First-principles data

methylated a-SiO₂ representing SiOCH, with surface densities of 2.8 nm⁻² for Si-CH₃ and 1.4 nm⁻² for OH, reaction O-H* + SiMe2(tBu)(NMe2) → O-SiMe2(tBu)* + HNMe2 (SiMe2(tBu)(NMe2) = (tert-butyl)(dimethylamino)dimethylsilane), at a gas pressure of 10 Pa, in a 1.45 nm² simulation cell / transition-state theory on rev-vdW-DF2//r2SCAN+rVV10 (remark: this method missed its lab check on sticking probabilities; one patch of a glass that a learned potential made; the slab may have a lower form) / log10 of the site-normalized net reaction rate in s⁻¹ at 150 °C, with competing channels neglected -2.7 / log10 of the site-normalized net reaction rate in s⁻¹ at 250 °C, with competing channels neglected -2.9 / log10 of the site-normalized net reaction rate in s⁻¹ at 350 °C, with competing channels neglected -3.0 / log10 of the site-normalized net reaction rate in s⁻¹ at 450 °C, with competing channels neglected -3.0
amorphous In-Ga oxide (In:Ga = 1:2), O atom (bonded to 2 In and 1 Ga; 3.65 Å from the defect) at interstitial H (charge -1; as a hydroxyl; nearest metals Ga at 2.5 Å, In at 2.6 Å, Ga at 2.7 Å, In at 2.7 Å and In at 3.5 Å) / DFT (r2SCAN) (remark: not checked against measurements; a learned potential made the glass; metals trap two of the electrons, and in HSE06 such forms are almost never as stable as charge +1; includes a lasting rearrangement of the glass; without the cell's charged background, about 0.2 eV higher per unit of positive charge; with the core hole its sign may differ) / initial-state chemical shift of the O 1s binding energy from its mean in the defect-free film -0.45 eV / ΔEB(O 1s, initial state) with respect to the same site in the defect-free cell -0.01 eV
the reaction Ru(Me-amd)(CO)2* → Ru(Me-amd)(CO)* + CO* on Ru(10-11), Me-amd: N,N'-dimethylacetamidinate / r2SCAN+rVV10//rev-vdW-DF2 (remark: the same calculation in rev-vdW-DF2 missed its lab check) / transition-state energy relative to the adsorbed reactant 0.38 eV
amorphous InGaZnO₄, Zn atom (neighbours O at 1.91, 1.98 and 2.01 Å; H at 1.74 Å; nearest metal Ga at 2.91 Å; 1.74 Å from the defect) at an O vacancy holding two H (charge +2; as one H on metal and a hydroxyl; the missing O was bonded to 2 In, 1 Ga and 1 Zn; nearest metals In at 2.0 Å, Zn at 2.1 Å, Ga at 2.3 Å, In at 2.8 Å and Zn at 3.2 Å) / r2SCAN ΔSCF (remark: not checked against measurements; a learned potential made the glass; without the cell's charged background, about 0.2 eV higher per unit of positive charge) / ΔBE(Zn 2p) relative to the Zn mean in the defect-free film 0.41 eV
CHNH₂(ads) → CNH₂(ads) + H(ads) on Al-terminated γ-TiAl(110) / harmonic transition-state theory on rev-vdW-DF2 (remark: this method missed its lab check on barriers) / lg(k_fwd/s⁻¹) at 200 °C 11.2 / lg(k_fwd/s⁻¹) at 300 °C 11.6 / lg(k_fwd/s⁻¹) at 400 °C 11.9 / log10(k_rev/s⁻¹) at 300 °C, per site at unit coverages 5.1
SiHI₃ surface species on an MoSi₂(112) slab (tetragonal, Si-terminated) / optB88-vdW//rev-vdW-DF2 (remark: the same calculation in rev-vdW-DF2 missed its lab check; a pose with a barely broken bond is lower; some starts fell apart, so it may be short-lived) / adsorbate binding energy (negative = attractive) -0.88 eV / formation energy referenced to gas-phase HI, SiH₄ and H₂ -2.94 eV
Si0.5Ge0.5(100), with OH on each dimer's Si and H on its Ge, on alternate sides of the row, Mo atom (in Cl2HMoO2; bonded to 2 O, H and 2 Cl, and to Ge of the surface) of reacted MoO2Cl2 (split into Cl2MoO (on Ge and H) and O (on Ge and Si)), coverage 0.82 per nm² / r2SCAN+rVV10 (remark: one random arrangement of the alloy; other products may be lower) / minimum Mo–O bond length 1.66 Å / max. Mo-O bond distance 2.20 Å / d(Mo–H) 1.73 Å / minimum Mo–Cl bond length 2.37 Å / max. Mo-Cl bond distance 2.40 Å / length of the Mo-Ge bond to the substrate 2.63 Å
wurtzite GaN (P63mc), interstitial Fe, charge +1, spin 3/2, about C3v symmetry, nucleus: Ga with 4 N at 1.86 to 2.09 Å and 1 Fe at 2.29 Å, 2.29 Å from the atom with the most spin, mean of 3 alike / r2SCAN on HSE06 geometries (remark: the isotropic part lacks core polarization; in a test radical the isotropic part was over 25% off the all-electron value) / Fermi contact term for ⁶⁹Ga -40.1 MHz / anisotropic part (A∥ − a_iso)/2 of the ⁶⁹Ga hyperfine interaction 0.62 MHz